Computed values

Q: What does SevenNet-0 (machine-learned potential) give for BaCa3Ti4O12 (Im-3m, No. 229) (remark: doubtful: the cell and its end members may not have kept one structure)?
A: The energy of mixing ΔE_mix (reference states: BaTiO3 and CaTiO3, both in space group Pm-3m) is 8.500 meV/atom.

Task: estimate the PBE0 result for BaCaTi2O6 (P4/mmm) (remark: doubtful: it includes the strain energy of another functional's geometry).
Answer: energy of mixing ΔE_mix (reference states: BaTiO3 and CaTiO3, both in space group Pm-3m) 12.29 meV/atom